First-principles data

Crystal; System; Functional; Remark; Average ECN of Lu; Average bond length d_avg at the Lu site [Å]; avg. Lu partial charge (Bader) [e]; Lu–Lu NN distance [Å]; Distance from the O vacancy to the nearest Lu atom [Å]; Mean per-bond change in bond vector at large distances from the dopants [Å]
isolated slab with 6 metal-atom layers built from bulk P21/c Hf0.5Zr0.5O2 in the (-111) orientation; Hf–Zr alternating planes, no adsorbates, 2 Lu_Hf + 1 V_O / 44 Å², dopants in the outermost cation layer; r²SCAN+rVV10; not checked against measurements; 5.35; 2.201; 2.12; 3.45; 2.18; 0.00
a free-standing (-111) film of 6 cation layers cut from monoclinic (P21/c) ZrO2; bare, doped with 2 Lu for Zr and 1 O vacancy per 44 Å² cell, dopants in the second cation layer; r²SCAN+rVV10; "not checked against measurements; includes a move of the O vacancy to the surface"; 6.7; 2.230; 2.12; 3.40; 4.72; 0.06